Computed values

CsHgI₆PdRb (P4₂/mmc) by DFT (PBE) (remark: doubtful) -> hole mass (harmonic mean over directions) 1.420 m_e